Simulation summary

Within PET-OMat-S (machine-learned potential), TiNbNi2Cu2 (space group P-3m1) is found to have an elastic constant C44 of 36.68 GPa, a Poisson's ratio (Hill average) of 0.341, a longitudinal speed of sound in a polycrystal of 5.447 km/s, a transverse speed of sound in a polycrystal of 2.677 km/s and an elastic Debye temperature of 379.3 K.
Within r2SCAN, B1 C3 W3 (space group Imm2, No. 44) (on the lattice of V3BC3) is found to have a density of states within about 0.2 eV of the Fermi level of 0.405 states/eV per atom.
Ge3 Se3 Sn1 Te1 (space group Pm, No. 6) was studied in GLLB-SC, where its hole mass (harmonic mean over directions) equals 0.443 m_e.
BaSr2Co3O6 (space group C2) was studied in HSE06, where its calculated band gap equals 2.27 eV.
B2 Bi5 Ga2 In1 (space group R3m, No. 160) (+3.6% biaxial strain in the (0001) plane) was studied in PBEsol, where its calculated band gap equals 0.00 eV.
C3H6N8O (space group P21/c, No. 14) was studied in r2SCANh, where its calculated band gap equals 4.20 eV.
Within r2SCAN, C1 Ga1 Ta1 Zr1 (space group P-3m1, No. 164) (P-3m1 order with 0% unlike pairs) is found to have a calculated band gap of 0.00 eV.
Within r2SCAN+D3(BJ), N9 Sb1 (space group R-3, No. 148) is found to have an onset of strong absorption (10 per μm) of 3.819 eV, a reflectance at 589 nm of 16.12 %, a refractive index at 589 nm of 2.342, an extinction coefficient at 589 nm of 0.000, a refractive index at 193 nm of 1.627 and an extinction coefficient at 193 nm of 2.052.
Within PBEsol, Al1 Au6 Pd1 (space group I4/mmm, No. 139) is found to have a calculated band gap of 0.00 eV.
Mo1 S4 Sn1 (space group Pmma, No. 51) (+1.6% biaxial strain in the (010) plane) was studied in rev-vdW-DF2, where its density of states within about 0.4 eV of the Fermi level equals 0.369 states/eV per atom, its energy relative to the unstrained cell equals 3.642 meV/atom and its mean in-plane stress, positive in tension equals 1.880 GPa.
Within SCAN+rVV10, I4 Na2 Pb1 (space group Imma, No. 74) (Imma order with 62% unlike pairs) (remark: doubtful: it includes the strain energy of another functional's geometry) is found to have an energy relative to the Cmmm order of 47.99 meV/atom.
Within LMBJ, Au1 Co1 Na2 O4 (space group Pm, No. 6) (at 4 GPa) is found to have a net magnetic moment of 0.00 μB per atom.
Within PET-MAD-S 1.6 (machine-learned potential), Li2 Mg1 Pb1 S4 (space group I-4, No. 82) (remark: without LO-TO splitting) is found to have a highest zone-center phonon frequency of 362 cm⁻¹.
Within PET-OMat-S (machine-learned potential), Ga2 In2 N1 Sb3 (space group P3m1, No. 156) (remark: without LO-TO splitting) is found to have a highest zone-center phonon frequency of 497 cm⁻¹.
Within PBEsol, Ta3Y2S6 (space group R32) (on the lattice of Ta3In2S6) is found to have a mean distance to the nearest neighbour of 2.600 Å and a mean distance from the Y site to its 9 nearest neighbours of 3.116 Å.
Ni4 S4 Zr1 (space group I-42m, No. 121) was studied in PBEsol+DMFT, where its calculated band gap equals 0.00 eV.
Within HSE06, LaCrO3 (space group R-3c) (+3% biaxial strain in the (10-10) plane) is found to have a calculated smallest direct gap of 4.379 eV and a largest spin moment on one atom of 2.818 μB. In experiments on unstrained LaCrO3 (Pnma), the band gap is 3.21 eV (powder). In experiments on unstrained LaCrO3 (orthorhombic perovskite, Pnma), the ordered moment is 2.5 μB (for Cr, neutron diffraction).
Within PBEsol, Al2 Cr1 Mn1 Rh4 (space group P4/mmm, No. 123) (remark: without LO-TO splitting) is found to have a highest zone-center phonon frequency of 353 cm⁻¹.
Au6 Mn1 Ta1 (space group C2/m, No. 12) was studied in HSEsol, where its volume equals 16.7 Å³ per atom.
Re1 S7 Te1 W3 (space group P3m1, No. 156) was studied in r2SCAN+D3(BJ), where its density equals 8.004 g/cm³, its mean distance to the nearest neighbour equals 2.430 Å, its lattice constant a equals 3.234 Å, its lattice constant c equals 24.95 Å and its mean distance from the Re site to its 6 nearest neighbours equals 2.380 Å.
Within r2SCAN+rVV10, C3H5I5NNb (space group Pna21, No. 33) is found to have a formation energy of -0.40 eV per atom.
c-hafnium(IV) nitride (+2.4% uniaxial strain along [111], other dimensions held) was studied in PET-OMat-S (machine-learned potential), where its energy relative to the unstrained cell equals 5.712 meV/atom and its uniaxial stress, positive in tension equals 6.559 GPa.
Within HSE06, Cd3ZnS2Te2 (space group R3m) (+0.5% biaxial strain in the (0001) plane) is found to have a calculated smallest direct gap of 0.978 eV, an energy relative to the unstrained cell of 0.407 meV/atom and a mean in-plane stress, positive in tension of 0.452 GPa.
PtV2Ge4 (space group R-3m) was studied in PBEsol+DMFT, where its largest lasting moment of a d shell in the paramagnet equals 1.332 μB, its largest instantaneous moment of a d shell equals 2.312 μB and its mass enhancement of the quasiparticles equals 2.619.